Simulation summary

La2Cu2O2TeSe (P4mm) / r²SCAN / static relative permittivity 19.6
orthorhombic Ba2Ga6O11 (Pnnm) / r²SCAN / static relative permittivity 12.4
Ba6Lu2W3O18 (R-3m) / r²SCAN / static relative permittivity 29.9
orthorhombic Sr5(BO3)3F (Pnma) / r²SCAN / static relative permittivity 9.9
monoclinic Ba2Hf3Se8 (C2/m) / r2SCAN and r2SCAN+rVV10 / static relative permittivity 19.3
hexagonal La3ZnAlS7 (P6_3) / r²SCAN / static relative permittivity 15.3
monoclinic Ba2SrY2Cu2PtO10 (C2/m) / r2SCAN and HSE06 / static relative permittivity 14.7
rhombohedral SrTi(BO3)2 (R-3) / r²SCAN / static relative permittivity 14.6
monoclinic CoGa2F9 (C2/m) / r2SCAN+U and HSE06 / static relative permittivity 6.8
alpha-Ni2P2O7 / r2SCAN+U and HSE06 / static relative permittivity 6.7
In2V2O7 (Cm) / r2SCAN+U and HSE06 / static relative permittivity 27.0
orthorhombic CuCdVO4 (Cmcm) / r²SCAN / static relative permittivity 13.3
trigonal Na2TiF6 (P321) / r²SCAN / static relative permittivity 5.7
Sr2Cu2ZrS5 (C2/m) / r²SCAN / static relative permittivity 25.5
rhombohedral Ba4CoRe2O12 (R-3m) / r2SCAN+U and HSE06 / static relative permittivity 22.0
cubic BeTe (F-43m) / r²SCAN / static relative permittivity 8.2
orthorhombic TiP2S6 (Fdd2) / r2SCAN and r2SCAN+rVV10 / static relative permittivity 10.1
triclinic SrS2O7 (P-1) / r²SCAN / static relative permittivity 4.6
SrLaAgTeSe2 (Cmcm) / r2SCAN and r2SCAN+rVV10 / static relative permittivity 14.4
orthorhombic BiMg2O2(PO4) (Pnma) / r²SCAN / static relative permittivity 11.5
zinc-blende CuBr / r²SCAN / static relative permittivity 7.3; vs measured: static permittivity 7.9 (γ, 298 K)
monoclinic Au2SbS2 (C2/m) / r2SCAN and r2SCAN+rVV10 / static relative permittivity 11.8
monoclinic CaV4O8 (Cm) / r2SCAN+U and HSE06 / static relative permittivity 21.3
rhombohedral Sr6InCr(BO3)6 (R-3) / r2SCAN+U and HSE06 / static relative permittivity 9.6